First-principles data

an independent-particle absorption spectrum (r²SCAN+rVV10, shifted to HSE06's gap) gives CdNa4P2 (space group R-3m, No. 166) a theoretical maximum solar cell efficiency for a film 50 nm thick of 7.9 %, a birefringence (λ = 589 nm) of 0.913, a 589 nm refractive index of 2.88 and a calculated optical absorption edge minus bandgap of 0.54 eV.
r²SCAN with independent particles and HSE06's gap gives Cu2GeS3 (space group Cmc21, No. 36) a theoretical maximum solar cell efficiency for a film 50 nm thick of 18.9 %.